Calculated properties

VNiGa in P-6m2, (11-20) surface, 10.1 Å film / DFT-HSE06 (remark: doubtful: it includes the strain energy of another functional's geometry) / surface formation energy 2.2 J m-2
MgH4O2Br2 in C2/m, neutral Ar interstitial, 27-atom cell, from the pure elements / AM05 (remark: doubtful: it includes the strain energy of another functional's geometry) / defect formation energy 1.1 eV
Y-Ag-Ga compound Y<sub>2</sub>Ag<sub>2</sub>Ga<sub>3</sub> in C2/m / DFT-HSE06 / heat of formation -0.5 eV per atom
cesium rubidium calcium hydride (Cs<sub>3</sub>RbCa<sub>2</sub>H<sub>8</sub>) in Amm2 / DFT-HSE06 / electron band mass 0.70 m_e
Zr<sub>3</sub>PdNiCuAl<sub>3</sub> in P-6, point defect Zr<sub>i</sub><sup>0</sup>, 27-atom supercell, elemental reference states / PET-OMat-S (machine-learned potential) / defect formation energy 4.4 eV
Sc<sub>8</sub>AsPS<sub>4</sub> in Amm2 / MACE-MPA-0 (machine-learned potential) / volume 19 Å^3/atom
zirconium aluminum antimonide (Zr<sub>5</sub>AlSb<sub>3</sub>) in P6<sub>3</sub>/mcm, point defect Hg<sub>Al</sub>, 1-in-4 replacement / DFT-r2SCAN / density of states within about 0.4 eV of the Fermi energy 0.459 states/eV per atom
Ti4NbGa3 in I4/mmm, (100) surface, 6.5 Å film / DFT-r2SCAN / WF 4.5 eV